When NbNi2 [Immm] (biaxial ε∥ = +1.2%, (001) plane) is calculated with vdW-DF-cx, the N(E) within ~0.2 eV of EF is 0.728 states/eV per atom, the average electron speed at the Fermi level is 3.895 10⁵ m/s, the energy relative to the unstrained structure is 4.517 meV/atom and the mean in-plane stress σ∥ (positive = tensile) is 4.608 GPa.